Computed values

r²SCAN+rVV10 run on amorphous Zr36Hf35La29 oxide (remark: a learned potential made the glass; this method failed its lab check; its conductivities tend to be low) finished: κAF(100 K) = 0.414 W/mK, κAF(150 K) = 0.569 W/mK, κAF(200 K) = 0.679 W/mK, κAF(250 K) = 0.756 W/mK, κAF(400 K) = 0.874 W/mK, κAF(500 K) = 0.909 W/mK
r²SCAN+rVV10 run on non-crystalline HfYLaAlOx (Hf:Y:La:Al = 48:25:18:9) (remark: a learned potential made the glass; this method failed its lab check; its conductivities tend to be low) finished: κAF(100 K) = 0.405 W/mK, κAF(150 K) = 0.556 W/mK, κAF(200 K) = 0.667 W/mK, κAF(250 K) = 0.744 W/mK, κAF(400 K) = 0.864 W/mK, κAF(500 K) = 0.900 W/mK
r²SCAN+rVV10 run on non-crystalline Si-La-O-N (cation ratio Si:La = 75:25, N/(N+O) = 0.67) (remark: a learned potential made the glass; this method failed its lab check; its conductivities tend to be low) finished: κAF(600 K) = 1.03 W/mK
r²SCAN+rVV10 run on non-crystalline Zn-In-O (cation ratio Zn:In = 66:34) (remark: a learned potential made the glass; this method failed its lab check; its conductivities tend to be low) finished: κAF(600 K) = 0.863 W/mK
r²SCAN+rVV10 run on amorphous In70Sn18W12 oxide (remark: a learned potential made the glass; this method failed its lab check; its conductivities tend to be low) finished: κAF(600 K) = 0.863 W/mK
r²SCAN+rVV10 run on non-crystalline In–Si–Te (20 at.% In, 29 at.% Si and 51 at.% Te) (remark: a learned potential made the glass; this method failed its lab check; its conductivities tend to be low) finished: κAF(600 K) = 0.130 W/mK
r²SCAN+rVV10 run on non-crystalline C:H (47 at.% H, ρ = 1.947 g/cm³) (remark: a learned potential made the glass; the glass is under strong stress; this method failed its lab check; its conductivities tend to be low) finished: κAF(600 K) = 1.53 W/mK
r²SCAN+rVV10 run on non-crystalline As–Te–Se (5 at.% As, 49 at.% Te and 46 at.% Se) (remark: a learned potential made the glass; this method failed its lab check; its conductivities tend to be low) finished: κAF(100 K) = 0.130 W/mK, κAF(150 K) = 0.134 W/mK, κAF(200 K) = 0.136 W/mK, κAF(250 K) = 0.137 W/mK, κAF(400 K) = 0.138 W/mK, κAF(500 K) = 0.138 W/mK
r²SCAN+rVV10 run on non-crystalline Si-Zr-Hf-Al-O-N (cation ratio Si:Zr:Hf:Al = 30:27:24:19, N/(N+O) = 0.31) (remark: a learned potential made the glass; this method failed its lab check; its conductivities tend to be low) finished: κAF(600 K) = 0.997 W/mK
r²SCAN+rVV10 run on non-crystalline Ge–As–Se (35 at.% Ge, 28 at.% As and 37 at.% Se) (remark: a learned potential made the glass; this method failed its lab check; its conductivities tend to be low) finished: κAF(600 K) = 0.184 W/mK
r²SCAN+rVV10 run on amorphous Al78Hf22 oxide (remark: a learned potential made the glass; this method failed its lab check; its conductivities tend to be low) finished: κAF(600 K) = 1.37 W/mK
r²SCAN+rVV10 run on non-crystalline Si–As–Te (36 at.% Si, 24 at.% As and 40 at.% Te) (remark: a learned potential made the glass; this method failed its lab check; its conductivities tend to be low) finished: κAF(600 K) = 0.140 W/mK
r²SCAN+rVV10 run on non-crystalline HfSrScOx (Hf:Sr:Sc = 60:35:5) (remark: a learned potential made the glass; this method failed its lab check; its conductivities tend to be low) finished: κAF(100 K) = 0.378 W/mK, κAF(150 K) = 0.501 W/mK, κAF(200 K) = 0.589 W/mK, κAF(250 K) = 0.651 W/mK, κAF(400 K) = 0.748 W/mK, κAF(500 K) = 0.777 W/mK
r²SCAN+rVV10 run on non-crystalline HfAlOx (Hf:Al = 59:41) (remark: a learned potential made the glass; this method failed its lab check; its conductivities tend to be low) finished: κAF(100 K) = 0.381 W/mK, κAF(150 K) = 0.563 W/mK, κAF(200 K) = 0.710 W/mK, κAF(250 K) = 0.822 W/mK, κAF(400 K) = 1.01 W/mK, κAF(500 K) = 1.07 W/mK
r²SCAN+rVV10 run on non-crystalline AsS (atomic ratio As:S = 50:50) (remark: a learned potential made the glass; this method failed its lab check; its conductivities tend to be low) finished: κAF(600 K) = 0.180 W/mK
r²SCAN+rVV10 run on non-crystalline SiBaOx (Si:Ba = 72:28) (remark: a learned potential made the glass; this method failed its lab check; its conductivities tend to be low) finished: κAF(600 K) = 0.741 W/mK